TiHfCN (P4/mmm) (+1% biaxial strain in the (001) plane) was studied in PBE, where its strain component in the direction normal to (001) equals -0.379 %.
Within PBE, MgTi11Si8 (P4/m) (-0.8% biaxial strain in the (001) plane) is found to have a strain component in the direction normal to (001) of 0.827 %.
Within PBEsol, MgNd (P4/mmm, #123) (under biaxial strain of -2% in the (001) plane) is found to have a strain component in the direction normal to (001) of 4.479 %.
Mn₃Co₃Sn₂ (P4̄m2, #115) (under biaxial strain of -2.4% in the (001) plane) was studied in PBEsol, where its strain component in the direction normal to (001) equals 2.642 %.
TiNbCo4Al2 (P-4m2) (+0.5% biaxial strain in the (001) plane) was studied in PBE, where its strain component in the direction normal to (001) equals -0.540 %.
FeCoO2 (P4/mmm) (-1.5% biaxial strain in the (001) plane) was studied in PBEsol (remark: not the ground state), where its strain component in the direction normal to (001) equals 1.733 %.
VRh₂Sn (I4/mmm, #139) (under biaxial strain of +0.5% in the (001) plane) was studied in r2SCAN, where its strain component in the direction normal to (001) equals -0.533 %.
chalcopyrite CuInSe₂ (I4̄2d, #122) (under biaxial strain of +0.5% in the (001) plane) was studied in PBEsol, where its strain component in the direction normal to (001) equals -0.683 %.
chalcopyrite AgGaS₂ (I4̄2d, #122) (under biaxial strain of +1% in the (001) plane) was studied in PBE, where its strain component in the direction normal to (001) equals -1.418 %.
MgTaNbO6 (P-421m) (-1.2% biaxial strain in the (001) plane) was studied in PBEsol, where its strain component in the direction normal to (001) equals 0.799 %.
LaGdCuO₄ (I4mm, #107) (under biaxial strain of +1.5% in the (001) plane) was studied in PBE, where its strain component in the direction normal to (001) equals -0.796 %.
Within PBEsol, HfNbC₂ (P4/mmm, #123) (under biaxial strain of +4.5% in the (001) plane) is found to have a strain component in the direction normal to (001) of -1.604 %.
tetragonal Sr₂MgWO₆ (under biaxial strain of -1% in the (001) plane) was studied in PBE, where its strain component in the direction normal to (001) equals 0.812 %.
MgV₂O₄ (I4₁/amd, #141) (under biaxial strain of +0.5% in the (001) plane) was studied in PBEsol, where its strain component in the direction normal to (001) equals -0.634 %.
Nb₄CN₂ (I4/mmm, #139) (under biaxial strain of -1.5% in the (001) plane) was studied in r2SCAN, where its strain component in the direction normal to (001) equals 0.818 %.
VNbCN (P4/mmm, #123) (under biaxial strain of +1.2% in the (001) plane) was studied in PBEsol, where its strain component in the direction normal to (001) equals -0.509 %.